Calculated properties

compound  system  theory  remark  result
MoO2Cl2 on clean AlN(10-10)  coverage 1.08 × 10¹⁴ cm⁻², molecular state  r2SCAN+rVV10  partly dissociated, with a bond stretched by over 18%; at best metastable, as a reacted form is lower in r2SCAN+rVV10  energy cost of deforming the surface to its adsorbed geometry 1.36 eV; E_def(adsorbate) 3.07 eV; interaction energy of the strained adsorbate and surface in the distortion/interaction analysis -8.98 eV; change in nonlocal dispersion energy on adsorption -0.44 eV; ΔZPVE upon adsorption 0.04 eV; maximum adsorbate vibrational wavenumber (harmonic approximation) 1026 cm-1
SiH2(NMe2)2 adsorbed on Ru(0001), with a quarter layer of O in hcp hollows (2×2)  coverage 0.99 × 10¹⁴ cm⁻², molecular state  r2SCAN+rVV10  at best metastable, as a reacted form is lower in r2SCAN+rVV10; a bond of the surface opens  energy cost of deforming the surface to its adsorbed geometry 2.62 eV; E_def(adsorbate) 4.59 eV; interaction energy of the strained adsorbate and surface in the distortion/interaction analysis -10.07 eV; change in nonlocal dispersion energy on adsorption -1.01 eV
XeF2 adsorbed on hydroxylated α-Al2O3(0001), with 15.3 bridging OH per nm²  coverage 0.73 per nm², intact  r2SCAN+rVV10  -  energy cost of deforming the surface to its adsorbed geometry 0.15 eV; E_def(adsorbate) 0.03 eV; interaction energy of the strained adsorbate and surface in the distortion/interaction analysis -0.74 eV; change in nonlocal dispersion energy on adsorption -0.22 eV; ΔZPVE upon adsorption 0.01 eV; maximum adsorbate vibrational wavenumber (harmonic approximation) 526 cm-1
AlMe2Cl adsorbed on bare WC(0001), ending in W  coverage 1.14 × 10¹⁴ cm⁻², molecular state  r2SCAN+rVV10  at best metastable, as a reacted form is lower in r2SCAN+rVV10  energy cost of deforming the surface to its adsorbed geometry 0.20 eV; E_def(adsorbate) 0.55 eV; interaction energy of the strained adsorbate and surface in the distortion/interaction analysis -3.09 eV; change in nonlocal dispersion energy on adsorption -0.58 eV
HfCp2Me2 adsorbed on Si(100)-(2×1), with one H on each dimer atom  coverage 0.85 × 10¹⁴ cm⁻², molecular state  r2SCAN+rVV10  -  energy cost of deforming the surface to its adsorbed geometry 0.01 eV; E_def(adsorbate) 0.02 eV; interaction energy of the strained adsorbate and surface in the distortion/interaction analysis -0.53 eV; change in nonlocal dispersion energy on adsorption -0.45 eV
BCl3 adsorbed on bare Si0.5Ge0.5(100), with buckled dimers (p(2×2))  coverage 0.82 per nm², intact  r2SCAN+rVV10  one random arrangement of the alloy; at best metastable, as a reacted form is lower in r2SCAN+rVV10  energy cost of deforming the surface to its adsorbed geometry 0.01 eV; E_def(adsorbate) 0.03 eV; interaction energy of the strained adsorbate and surface in the distortion/interaction analysis -0.47 eV; change in nonlocal dispersion energy on adsorption -0.27 eV; ΔZPVE upon adsorption 0.00 eV; maximum adsorbate vibrational wavenumber (harmonic approximation) 946 cm-1
ZrCp(NMe2)3 adsorbed on α-quartz SiO2(0001) with 9.7 geminal silanols per nm²  coverage 0.70 × 10¹⁴ cm⁻², molecular state  r2SCAN+rVV10  -  energy cost of deforming the surface to its adsorbed geometry 0.34 eV; E_def(adsorbate) 0.11 eV; interaction energy of the strained adsorbate and surface in the distortion/interaction analysis -1.32 eV; change in nonlocal dispersion energy on adsorption -0.58 eV
adsorbed O2 on bare Rh(111)  coverage 1.01 × 10¹⁴ cm⁻², molecular state  r2SCAN+rVV10  -  energy cost of deforming the surface to its adsorbed geometry 0.13 eV; E_def(adsorbate) 1.08 eV; interaction energy of the strained adsorbate and surface in the distortion/interaction analysis -2.90 eV; change in nonlocal dispersion energy on adsorption -0.19 eV; ΔZPVE upon adsorption 0.04 eV; maximum adsorbate vibrational wavenumber (harmonic approximation) 744 cm-1
SiH3(NiPr2) adsorbed on OH-terminated amorphous InGaZnO4 (6.9 OH nm⁻²)  coverage 0.86 × 10¹⁴ cm⁻², molecular state  r2SCAN+rVV10  one small patch, and a learned potential made the glass; the surface is metastable, as it has a lower form  energy cost of deforming the surface to its adsorbed geometry 0.15 eV; E_def(adsorbate) 0.10 eV; interaction energy of the strained adsorbate and surface in the distortion/interaction analysis -1.20 eV; change in nonlocal dispersion energy on adsorption -0.55 eV
HBr/NH-terminated TiN(111), NH filling the next N layer  coverage 1.08 × 10¹⁴ cm⁻², molecular state  r2SCAN+rVV10  an idealized termination; at best metastable, as a reacted form is lower in r2SCAN+rVV10  energy cost of deforming the surface to its adsorbed geometry 0.06 eV; E_def(adsorbate) 0.01 eV; interaction energy of the strained adsorbate and surface in the distortion/interaction analysis -0.44 eV; change in nonlocal dispersion energy on adsorption -0.15 eV; ΔZPVE upon adsorption 0.03 eV; maximum adsorbate vibrational wavenumber (harmonic approximation) 2319 cm-1
hexafluoroacetylacetone (enol) adsorbed on bare β-Ga2O3(010)  coverage 0.73 × 10¹⁴ cm⁻², molecular state  r2SCAN+rVV10  the surface is metastable, as it has a lower form; at best metastable, as a reacted form is lower in r2SCAN+rVV10; a bond of the surface opens  energy cost of deforming the surface to its adsorbed geometry 3.22 eV; E_def(adsorbate) 2.54 eV; interaction energy of the strained adsorbate and surface in the distortion/interaction analysis -8.29 eV; change in nonlocal dispersion energy on adsorption -0.57 eV
TiI4 on fluorinated m-HfO2(-111), surface F density 18.3 × 10¹⁴ cm⁻²  coverage 0.76 × 10¹⁴ cm⁻², molecular state  r2SCAN+rVV10  the surface is metastable, as it has a lower form; a bond of the surface opens  energy cost of deforming the surface to its adsorbed geometry 1.52 eV; E_def(adsorbate) 0.97 eV; interaction energy of the strained adsorbate and surface in the distortion/interaction analysis -3.11 eV; change in nonlocal dispersion energy on adsorption -0.50 eV; ΔZPVE upon adsorption 0.01 eV; maximum adsorbate vibrational wavenumber (harmonic approximation) 319 cm-1
SiH(NMe2)3 adsorbed on bare Ge(100), with buckled dimers (p(2×2))  coverage 0.78 × 10¹⁴ cm⁻², molecular state  r2SCAN+rVV10  -  energy cost of deforming the surface to its adsorbed geometry 0.53 eV; E_def(adsorbate) 0.82 eV; interaction energy of the strained adsorbate and surface in the distortion/interaction analysis -2.93 eV; change in nonlocal dispersion energy on adsorption -0.71 eV
acetic acid adsorbed on β-Si3N4(0001) with 6.0 NH2 and 6.0 NH per nm²  coverage 0.67 × 10¹⁴ cm⁻², molecular state  r2SCAN+rVV10  -  energy cost of deforming the surface to its adsorbed geometry 0.17 eV; E_def(adsorbate) 0.18 eV; interaction energy of the strained adsorbate and surface in the distortion/interaction analysis -1.11 eV; change in nonlocal dispersion energy on adsorption -0.18 eV
HexSH adsorbed on bare Cu(111)  coverage 0.67 × 10¹⁴ cm⁻², molecular state  r2SCAN+rVV10  -  energy cost of deforming the surface to its adsorbed geometry 0.06 eV; E_def(adsorbate) 0.04 eV; interaction energy of the strained adsorbate and surface in the distortion/interaction analysis -1.51 eV; change in nonlocal dispersion energy on adsorption -0.63 eV
SiMe4 adsorbed on bare RuAl(110)  coverage 1.00 × 10¹⁴ cm⁻², molecular state  r2SCAN+rVV10  -  energy cost of deforming the surface to its adsorbed geometry 0.03 eV; E_def(adsorbate) 0.07 eV; interaction energy of the strained adsorbate and surface in the distortion/interaction analysis -0.81 eV; change in nonlocal dispersion energy on adsorption -0.40 eV